First-principles data

At the r2SCAN meta-GGA level, orthorhombic SrAl₂S₄ [Fddd, no. 70] (T = 600 K) shows a lattice thermal conductivity (κl) along [100] of 2.2 W m⁻¹ K⁻¹, a b-direction phonon thermal conductivity kph of 1.8 W m⁻¹ K⁻¹ and a phonon thermal conductivity parallel to c of 1.0 W m⁻¹ K⁻¹.
At the r2SCAN+rVV10 level, monoclinic Ba₂GaSnP [P2₁/m, no. 11] (T = 300 K) shows a κL of 2.3 W m⁻¹ K⁻¹, a κ_lat without phonon-isotope scattering of 2.4 W m⁻¹ K⁻¹, a κph with boundary scattering for 100 nm grains of 1.6 W m⁻¹ K⁻¹, a phonon thermal diffusivity of 2.0 mm²/s, a CV of 1.16 MJ/(m³ K) and a heat-capacity-weighted anharmonic phonon linewidth as a percentage of frequency of 1.3.